(CH3)2NNH2(a) → N(CH3)2(a) + NH2(a) on bromine-precovered molybdenum (110) at 5.3 Br nm⁻², supercell area of 1.12 nm² by rev-vdW-DF2 (remark: the layer rearranges into a higher form than its reference, and a lower one may exist) -> length of the breaking N-N bond at the TS 1.85 Å, rigid-slab imaginary frequency at the first-order saddle point, given as a positive number 502 cm⁻¹, net adsorbate charge at the transition state from Bader analysis -0.20 e, zero-point vibrational energy correction to the forward reaction barrier -0.08 eV